Formula  Symmetry  Case  Theory  Remark  Highest zone-center phonon frequency [cm-1]
AsOF  Pna21  -  HSE06+D3(BJ)  without LO-TO splitting  834
intermetallic PtCu3  C2/m  on the lattice of PtAu3  hybrid DFT (HSE06)  without LO-TO splitting  112
NaCdBi  F-43m  -  PET-MAD-S 1.6 (machine-learned potential)  without LO-TO splitting  162
Cd3Ag  Cmmm  -  DFT (PBEsol)  without LO-TO splitting  158